compound	space group	method	remark	mixing energy relative to LaF₃ and LaH₃ in the P63/mmc structure [meV atom⁻¹]
La₄H₃F₉	Cm, No. 8	PET-MAD-S 1.6 (machine-learned potential)	doubtful: the cell and its end members may not have kept one structure	26.59
LaH2F	P63mc	RPA@r2SCAN	-	51.73